single NO molecule on free-standing graphene with a 6-atom ring vacancy, chemisorbed in dissociated form by r2SCAN+rVV10 (remark: one such state, which may not be the lowest) => distance of its centre of mass from the sheet's mid-plane 0.00 Å, lateral distance of its centre of mass from the defect's centre 0.82 Å, Bader charge of the molecule's atoms together -1.99 e, shortest distance from the molecule's N to the sheet's C 1.40 Å, shortest distance from the molecule's O to the sheet's C 1.43 Å, N-O distance between the molecule's formerly bonded atoms 2.980 Å